DFT results

r2SCAN+rVV10 gives Rb2PaAt6 (Fm-3m) a distance to the convex hull of 0.0 meV atom⁻¹, a theoretical density of 6.26 g/cm³ and a spin-orbit-corrected formation energy per atom of -1.063 eV atom⁻¹.

r2SCAN+U gives F6NaTlW (P-31c, trigonal) a main component V_zz of the EFG tensor at W of 39.1 ×10²¹ V/m², a η of the EFG at W of 0.00, a main component V_zz of the EFG tensor at F of 8.00 ×10²¹ V/m² and a η of the EFG at F of 0.41.

r2SCAN meta-GGA predicts that F6LiPtTl (P-31c, trigonal) has a per-atom electron population of the occupied Tl(6s) states of 1.9, a mean energy of the filled thallium 6s states measured from the valence band edge of -1.90 eV, a per-atom electron population of the occupied Tl(6p) states of 0.3, a mean energy of the filled thallium 6p states measured from the valence band edge of -3.69 eV, a per-atom electron population of the occupied Pt(5d) states of 7.4 and a mean energy of the filled platinum 5d states measured from the valence band edge of -3.37 eV.

r2SCAN meta-GGA predicts that Al4AuSi3Sr2 (P-4m2, tetragonal) has an average Bader volume per Sr atom of 18.8 Å³, an average Bader volume per Au atom of 31.5 Å³, an average Bader volume per Al atom of 10.4 Å³ and an average Bader volume per Si atom of 32.1 Å³.

r2SCAN meta-GGA predicts that Cu3O8Pb2SmSr2 (P4/mmm, tetragonal) has a non-4f contribution to the total magnetic moment of 0.00 μB per formula unit.

r2SCAN+rVV10 gives Se4SrY2 (Cmcm, orthorhombic) a NN Y–Se separation of 2.77 angstrom and a NN Sr–Se separation of 3.02 angstrom.

r2SCAN meta-GGA gives CO4Ti8 (P-4m2, tetragonal) an ε_1 at 633 nm of -6.9 and an optical dielectric constant (imaginary part, 633 nm) of 22.

r2SCAN meta-GGA predicts that La4NiPt (P2_1/m, monoclinic) has a shear modulus of 13.2 GPa, a Young's modulus E of 35.7 GPa, a lateral contraction ratio ν of 0.35, a theoretical density of 7.63 g/cm³, a bulk modulus B of 36.4 GPa and a universal elastic anisotropy index of 2.8.

r2SCAN meta-GGA predicts that AsC2Zr3 (P6_3/mmc, hexagonal) has a reflectivity at 450 nm of 42 %, a reflectivity at 550 nm of 48 %, a reflectivity at 633 nm of 57 % and a reflectivity at 650 nm of 54 %.

r2SCAN meta-GGA predicts that ordered Mg0.5Cd0.5S (C2/m, monoclinic) has a b-axis hole effective mass of 0.27 m₀, a hole effective mass m_h* at 11° from [100] of 0.83 m₀ and a m_h at 11° to the (001) plane normal of 2.7 m₀.

r2SCAN meta-GGA gives B3Ru2Sc (Cmcm, orthorhombic) a ρ × λ (worst axis) of 54.2 ×10⁻¹⁶ Ω m² and a degree of spin polarization of the current of 17 %.

r2SCAN meta-GGA predicts that ClEu2O2 (P-3m1, trigonal) has a volume of 19.1 A^3/atom.

r2SCAN+U gives FeGaO6Pt (P-31c, trigonal) a main component V_zz of the EFG tensor at Fe of -0.29 ×10²¹ V/m², a η of the EFG at Fe of 0.00, a main component V_zz of the EFG tensor at Ga of 1.74 ×10²¹ V/m², a η of the EFG at Ga of 0.00, a magnitude of the Ga quadrupole coupling constant of 7.17 MHz and a highest ν_NQR(Ga) of 3.59 MHz.

r2SCAN+rVV10 predicts that BiCdSb (P1, triclinic) has a g(E_F) of 0.41 per eV per atom.

r2SCAN meta-GGA gives Hf2RhAu (C2/m) a L* (CIELAB colour) of 77, a CIE 1976 a* coordinate of 2, a yellowness (b*) of 8 and a CIELAB chroma C* of 9.

r2SCAN meta-GGA predicts that BiSbTi4 (Cmmm, orthorhombic) has a local magnetic moment on Bi of -0.05 Bohr magnetons and a local magnetic moment on Sb of -0.05 Bohr magnetons.

r2SCAN meta-GGA gives NbPdPt6 (Fmmm) a niobium 4d density of states at the Fermi energy per eV per niobium atom of 0.43, a palladium 4d density of states at the Fermi energy per eV per palladium atom of 0.56 and a platinum 5d density of states at the Fermi energy per eV per platinum atom of 0.60.

r2SCAN meta-GGA gives Al3Ga2Zn (P-1, triclinic) a mean Bader charge on zinc atoms of -0.26 e, a mean Bader charge on gallium atoms of -0.49 e and a mean Bader charge on aluminum atoms of 0.41 e.

r2SCAN meta-GGA predicts that Fe4PdPt (F-43m) has a fractional change in magnetic moment per fractional change in volume of 0.48 and a bulk modulus B of 188 GPa.

r2SCAN meta-GGA gives TiPd8Zn2 (Immm) an average interband ε₂ between 800 and 2500 nm of 43.

r2SCAN meta-GGA gives Fe2Ga3La (Cmcm, orthorhombic) a NN Fe–Ga separation of 2.46 angstrom and a NN La–Ga separation of 3.17 angstrom.

r2SCAN meta-GGA gives CTeY4 (C2/c, monoclinic) a volume of 26.6 A^3/atom.

r2SCAN+U gives Fe2O4Sr (P2_1/m, monoclinic) a distance to the convex hull of 20 meV atom⁻¹ and a theoretical density of 4.99 g/cm³.

r2SCAN meta-GGA predicts that Ba2SbO4 (I4/mmm) has an ε_1 at 633 nm of 2.3 and an optical dielectric constant (imaginary part, 633 nm) of 0.12.

r2SCAN meta-GGA gives B14BeCa (Imma, orthorhombic) a m_e* along b of 0.31 m₀, an effective mass of electrons along the crystallographic c axis of 0.35 m₀ and a m_e* along a of 0.48 m₀.

r2SCAN meta-GGA gives Al5LaNiPt (Imm2, orthorhombic) a reflectivity at 450 nm of 55 %, a reflectivity at 550 nm of 58 %, a reflectivity at 633 nm of 52 % and a reflectivity at 650 nm of 52 %.

r2SCAN+U+rVV10 predicts that Br9Fe3Na (Cc, monoclinic) has a distance to the convex hull of 97 meV atom⁻¹ and a theoretical density of 3.56 g/cm³.

r2SCAN meta-GGA gives Hf5MoFe4 (P4/mmm) a hafnium 5d density of states at the Fermi energy per eV per hafnium atom of 0.29, a molybdenum 4d density of states at the Fermi energy per eV per molybdenum atom of 1.46 and an iron 3d density of states at the Fermi energy per eV per iron atom of 0.57.

r2SCAN meta-GGA predicts that CaYbZn4 (Imm2, orthorhombic) has a L* (CIELAB colour) of 86, a CIE 1976 a* coordinate of -2, a yellowness (b*) of 4 and a CIELAB chroma C* of 5.

r2SCAN meta-GGA predicts that AlCdIO6 (P-31c, trigonal) has a mean Bader charge on cadmium atoms of 1.46 e, a mean Bader charge on aluminum atoms of 2.59 e, a mean Bader charge on iodine atoms of 3.66 e and a mean Bader charge on oxygen atoms of -1.29 e.

r2SCAN shifted to the HSE06 gap gives BiGa2AlO6 (C2/c) an optical absorption edge at 1 μm⁻¹ (direct transitions only) of 4.82 eV, a calculated E_onset − E_g of 0.58 eV, an optical absorption edge at 10 μm⁻¹ (direct transitions only) of 5.02 eV, a linear absorption coefficient (direct transitions, 589 nm) of 0.00 per μm and an ideal solar cell efficiency for a 0.5 μm thick absorber with direct absorption only of 0.0 %.

r2SCAN meta-GGA gives LaPd2Sr (P2_1/m, monoclinic) a shortest Pd–Pd distance of 2.92 angstrom, a NN La–Pd separation of 3.01 angstrom and a NN Sr–Pd separation of 3.25 angstrom.